DFT results

* WCr2B4 in Immm: r2SCAN ε2 at 3 eV excluding the intraband (Drude) term 15, ε2 at 5 eV excluding the intraband (Drude) term 9.9
* K2N2Se in C2/c: r2SCAN+rVV10 dNN(N–N) 1.11 angstrom, NN K–N separation 2.85 angstrom, NN K–Se separation 3.36 angstrom
* Sc4Ag3In2 in C2/m: r2SCAN number of 3d electrons per scandium atom in filled states 1.9, occupied Sc 3d band center relative to the Fermi level -1.60 eV, number of 4d electrons per silver atom in filled states 9.7, occupied Ag 4d band center relative to the Fermi level -5.28 eV, number of 5s electrons per indium atom in filled states 1.3, occupied In 5s band center relative to the Fermi level -6.02 eV
* FrRb2Br3 in P-3m1: r2SCAN+rVV10 density-of-states mass of conduction electrons 0.37 m_0, NC (300 K) 5.7e+18 cm⁻³, energy separation between the two lowest conduction bands 1.34 eV, effective mass (holes) 4.0 m_0, DOS effective mass m*_DOS (holes) 6.6 m_0, effective density of states in the valence band at room temperature 4.3e+20 cm⁻³
* Na3SrEu2Sb3 in Amm2: r2SCAN+rVV10 occupied Sb 5p band center relative to the Fermi level -2.25 eV
* Pd3VSe4 in P-43m: r2SCAN+rVV10 mean net atomic charge of Pd from Bader analysis 0.06 e, mean net atomic charge of V from Bader analysis 1.32 e, mean net atomic charge of Se from Bader analysis -0.37 e
* CrCoPt2 in P4/mmm: r2SCAN (remark: metallic, and in good metals electrons carry most of the heat) PBEsol Wiedemann-Franz electronic thermal conductivity κel at room temperature 110 W/mK, K/μ 1.77, longitudinal speed of sound 4.82 km s⁻¹, sound velocity vT (shear mode) 2.73 km s⁻¹, vm 3.04 km s⁻¹, Debye temperature 376 K, minimum lattice thermal conductivity 0.99 W/mK
* Ba2PuTiO6 in Fm-3m: r2SCAN+U formation enthalpy -3.38 eV per atom